Q: What does HISS give for an O vacancy near the interface of amorphous Al2O3 on amorphous InGa3Zn2O8 (0.8 Å into the amorphous InGa3Zn2O8 from interface 2, total charge 0, reaction: the O vacancy + H2 → 2 H on its cations) (remark: one path at one site in one model; not checked against measurements)?
A: The relative energy of the transition state (zero: separated neutral site and H2 gas molecule) is 1.00 eV and the formation energy of the final state from the neutral site and gas-phase H2 is -0.60 eV.

Q: What does DFT (r2SCAN) give for an O atom (bonded to 1 In and 3 Zn; 3.93 Å from the defect) at interstitial H (charge +1; as a hydroxyl; nearest metals Zn at 2.5 Å, Zn at 2.5 Å, Zn at 2.5 Å, In at 2.6 Å and In at 2.7 Å) in amorphous oxide with a metal composition of In:Ga:Zn = 2:1:2 (remark: not checked against measurements; a learned potential made the glass; the structure isn't a minimum in HSE06; without the cell's charged background, about 0.2 eV higher per unit of positive charge; with the core hole its sign may differ)?
A: The initial-state oxygen 1s core-electron binding energy minus its mean value in the film without defects is -0.22 eV and the initial-state O 1s core-level shift (CLS) from the same atom's binding energy in the pristine structure is -0.12 eV.

Q: What does r2SCAN+rVV10 give for the reaction Si-N + H2O → Si-OH + H-N of one molecule with one Si-N bond in amorphous SiOCN network in which 11% of the atoms are hydrogen (simulation cell Si40O40N18C10H14) (at one 1.75 Å bond picked for a low product, with the attacked Si bonded to 2 O and 2 N, and the leaving N to 3 Si at angles of 125° and 126° to the bond, in the product) (remark: the glass is a bond-switching model)?
A: The Bader charge on Si at the site of attack is 3.22 e, the atoms-in-molecules (AIM) net charge of the leaving nitrogen is -2.02 e, the Bader effective charge of the O atom originating from the molecule is -1.52 e and the Bader charge on the transferred H atom is 0.48 e.

Task: estimate the harmonic transition-state theory on optB88-vdW//rev-vdW-DF2 result for the decomposition of chemisorbed or physisorbed CH3N to surface-bound CH2N and H on Hf/N-terminated HfN(100) (remark: the same calculation in rev-vdW-DF2 missed its lab check on barriers; the program warned about an electronic state).
Answer: log10 of the rate constant of the forward reaction in s⁻¹ at 200 °C 8.4, log10 of the rate constant of the forward reaction in s⁻¹ at 300 °C 9.1, log10 of the rate constant of the forward reaction in s⁻¹ at 400 °C 9.5 and common logarithm of the rate constant of the back reaction in s⁻¹ per site, at 300 °C and unit coverages 7.7

Q: What does rev-vdW-DF2 give for an ordered monolayer of the phosphonic acid C12H24F3O3P (R-PO(OH)2 → RPO3H* + ½ H2, R = 12,12,12-trifluorododecyl) on (0001) face of bare ruthenium (molecular coverage 4.54 nm⁻², 2 per periodic cell) (remark: not checked against measurements)?
A: The reaction energy per molecule relative to the uncoated surface and gas-phase molecules (negative = favorable) is -3.03 eV, the ΔE_rxn per unit area (vs uncoated surface + gas, negative if exothermic) is -13.7 eV/nm² and the substrate workfunction (WF) before SAM deposition is 5.34 eV.

Q: What does DFT (r2SCAN) give for Ba-doped polar orthorhombic ZrO2 (Pca2₁) with Ba on 3.12% of cation sites and charge-compensating vacancies on 1.56% of O sites ((111) layer strained biaxially by -2%, random alloy modelled by a single Zr31BaO63 SQS, no domain walls, long axis as 1 and polarization direction as 3, fluorite taken as the nonpolar reference) (remark: not checked against measurements)?
A: The d33,f along the film normal is -4.72 pm/V.

Task: estimate the detailed balance with unit sticking on rev-vdW-DF2 result for SiBr3Cl adspecies on the Si termination of Mo3Si(110) (remark: this method missed its lab check on binding energies).
Answer: lg(k_des/s⁻¹) at T = 200 °C 10.8, lg(k_des/s⁻¹) at T = 300 °C 11.8 and lg(k_des/s⁻¹) at T = 400 °C 12.4

Q: What does LAK on r2SCAN geometries give for an O atom (bonded to 2 Ga and 2 Zn; 3.44 Å from the defect) at an O vacancy (charge +2; the missing O was bonded to 2 In and 2 Zn; nearest metals Zn at 1.9 Å, Zn at 2.3 Å, In at 2.3 Å, In at 3.0 Å and Zn at 3.3 Å) in a-InGaZnO4 (low density, 4.75 g/cc) (remark: such values missed their lab check; a learned potential made the glass; the structure isn't a minimum in HSE06; includes a lasting rearrangement of the glass)?
A: The ¹⁷O NMR quadrupolar coupling parameter C_Q is 3.05 MHz.